- BeCdSeTe (P3m1): PBE theoretical density 5.219 g/cm³, mean NN distance 2.407 Å, lattice constant a 4.166 Å, cell length c 6.942 Å, ⟨d⟩ from the Be site to its 4 NNs 2.454 Å
- Ni$_{5}$PtSi$_{3}$ (Amm2), (001) plane strained biaxially by +1.2%: PBEsol theoretical density 9.041 g/cm³, mean NN distance 2.290 Å, perpendicular strain ε$_{⊥}$ along the (001) normal -1.381 %
- B$_{6}$N$_{5}$As (P$\bar{6}$2m): rev-vdW-DF2 theoretical density 2.822 g/cm³, mean NN distance 1.512 Å, lattice constant a 4.622 Å, cell length c 6.673 Å, ⟨d⟩ from the As site to its 3 NNs 1.821 Å
- InS (F-43m), at 1.5 GPa: PBE+D3(BJ) theoretical density 4.194 g/cm³, mean NN distance 2.663 Å, minimum nearest-neighbour distance for In 2.663 Å [experiment: InS (Pnnm) at ambient pressure: density 5.18 g/cm³]